DFT results

1. zinc-blende ZnS (space group F-43m), diffusion of interstitial beryllium, path: the lowest for long-range travel, charge +2: DFT-HSE06 (remark: not checked against measurements) lowest eigenvalue of the saddle-point elastic dipole tensor relative to the orientation-averaged ground state (positive for lattice expansion) -2.3 eV, intermediate principal component of the activation elastic dipole, saddle point minus orientation-averaged ground state (positive if it expands the crystal) -0.4 eV, largest eigenvalue of ΔPij = Pij(saddle) − ⟨Pij(ground state)⟩ averaged over orientations (positive for lattice expansion) 3.8 eV
2. o-hafnia (space group Pca21), nitrogen on the oxygen site paired with titanium on the hafnium site, charge 0, spin 1/2, on the O site with 3 Hf at a mean 2.10 Å, about C1 symmetry, nucleus: N with 1 Ti at 1.94 Å and 2 Hf at 2.26 Å, part of the defect and with the most spin: DD-PBE0 on HSE06 geometries (remark: this charge is never the stable one; the electron may be partly the host's own) a_iso(¹⁴N) 20.1 MHz, ¹⁴N anisotropic hyperfine constant b (A∥ = a + 2b) 36.6 MHz, ¹⁴N quadrupole coupling constant e²qQ/h 5.50 MHz, integrated spin magnetization in the atom's Voronoi volume 0.836 electrons
3. interstitial O in the Ru(10-10) subsurface, weakest-bound of 3 O_ads per cell (4.3 nm⁻²) taken to its lowest-energy site with depth between 2.15 and 4.3 Å, the rest remaining O_ads: RPBE on rescaled rev-vdW-DF2 geometries (remark: the same calculation in rev-vdW-DF2 missed its lab check on pure metals) energy difference ΔE with respect to O at the surface adsorption site 3.86 eV
4. α-cristobalite SiO2(101) with 4.9 single silanols per nm², band of the Si-O stretch of OH bonded to Si (the higher in wavenumber of 2 such; one mode per cell) at the reacting site after the step O-H* + HfCp(NMe2)3 → O-Hf(C5H5)(NMe2)2* + HNMe2, 1.6 nm² cell: DFT-PBEsol (remark: not checked against measurements; the product may have lower forms; rough, from few k-points) IR intensity per cell summed over both in-plane directions 150 km/mol
5. elementary step MoF2(ads) + H(ads) → MoF(ads) + HF(ads) on tetragonal MoSi2(110) (Mo/Si termination): RPBE//rev-vdW-DF2 (remark: the saddle is only one stage's, and another may be higher; DFT didn't follow the whole path) ETS − EIS, with the reactants adsorbed separately as the initial state 0.96 eV
6. reaction H2O2* → 2 OH* on Rh(111) precovered with 1.9 (EtCp) per nm², surface cell area 1.57 nm²: harmonic transition-state theory on optB88-vdW//rev-vdW-DF2 (remark: the same calculation in rev-vdW-DF2 missed its lab check on clean surfaces' barriers; any barrier to entering the layer is left out) log10 of the reactive sticking coefficient at 300 °C, neglecting site blocking by the layer 0.0
7. c-silicon, sulfur substitutional paired with a tellurium substitutional, charge +1, spin 1/2, about Cs symmetry, nucleus: Si with 1 S at 2.31 Å and 3 Si at 2.33 to 2.35 Å, with the most spin, mean of 2 alike: DFT-HSE06 (remark: probably depends on the cell's size; sensitive to the k-mesh; the isotropic part lacks core polarization) isotropic HFCC of ²⁹Si -28.0 MHz, anisotropic ²⁹Si hyperfine constant b (A∥ = a + 2b) -8.82 MHz
8. corundum (aluminum oxide), tantalum interstitial defect, charge 0, spin 1/2, about C1 symmetry, nucleus: O with 3 Al at 1.81 to 1.93 Å and 1 Ta at 2.18 Å, 2.18 Å from the atom with the most spin: r²SCAN on HSE06 geometries (remark: the sign means little, as η is near 1) CQ(¹⁷O) -1.34 MHz